First-principles data

Calculations on MgS [P63mc] (temperature: 300) with Boltzmann equation in PET-MAD, on a structure that the potential relaxed and DFT didn't yield a proportion of lattice thermal conductivity due to interband phonon tunnelling at 300 K (Boltzmann transport, machine-learned interatomic potential) of 0.22 %, a τ_4ph⁻¹/τ_tot⁻¹ for heat-carrying phonons at T = 300 K (machine-learned potential, Boltzmann equation) of 13.6 %, a phonon mean free path at which the normalized cumulative κL reaches 0.5 (BTE with an MLFF, T = 300 K) of 69.3 nm, a 300 K lattice thermal conductivity (LTC) along a from the Peierls–Boltzmann equation using a machine-learned potential of 40.97 W/(m·K), a phononic thermal conductivity κph parallel to the crystallographic b axis at 300 K from the BTE with a machine learning potential (MLP) of 40.97 W/(m·K) and a lattice thermal conductivity along the c axis at 300 K (BTE, MLIP) of 43.28 W/(m·K).